HfNbMn₂ (P4/mmm) / vdW-DF / net magnetization: 0.12 μB/atom